Task: estimate the r2SCAN+U shifted to the HSE06 gap result for In₂AlMoO₆ (R3).
Answer: RI (long-wavelength limit) 2.10, high-frequency dielectric constant 4.42, n(589 nm) 2.18, Δn (long-wavelength limit) 0.058, birefringence Δn at 589 nm 0.073 and energy at which direct absorption first reaches 1 per micrometre 2.84 eV

Task: estimate the r2SCAN + spin-orbit coupling result for Li₂VBr₄ (Cmmm).
Answer: MAE per unit volume 0.0073 MJ/m³ and E_MAE 0.0075 meV per magnetic atom